First-principles data

SCAN run on Al1 As2 Ga2 In3 P4 in C2 (remark: doubtful: it includes the strain energy of another functional's geometry) finished: mixing enthalpy with respect to I4̄m2 In₂GaAsP₂ and I4̄m2 Al₂GaAsP₂ = 2.173 meV per atom